Calculations on SrCaOsH6 (No. 216) with HSE06@PBE yield a calculated widest gap in the density of states around EF of 3.814 eV and a calculated energy of the lowest unoccupied state relative to the highest occupied state of 3.814 eV.

Calculations on tungsten at the niobium position (W_Nb) in TaNb2C3 (No. 164) (1 in 8) with r²SCAN yield a DOS within ~0.4 eV of EF of 0.328 states/eV per atom.

With r²SCAN, we obtain for tin at the germanium position (Sn_Ge) in GeSb2Te4 (No. 166) (1 in 4) a unit-cell parameter a of 4.326 Å, a c-axis lattice parameter of 39.20 Å, a ⟨d⟩ from the doped site to its 6 NNs of 3.054 Å and a volume change per atom of 1.309 %.

Calculations on the (11-20) surface plane of Zn3STe2 (No. 156) (6.2 Å film) with GGA-PBEsol yield an average nearest-neighbor distance of 2.433 Å, a slab thickness d between the centres of the outermost atoms of 4.717 Å and a separation of the closest pair of atoms of 2.255 Å.